Simulation summary

Crystal	System	Functional	Remark	Anion vertical detachment energy [eV]
gaseous LaCl	name: lanthanum monochloride	CCSD(T)//ωB97X-D3(BJ)	not checked against measurements	1.14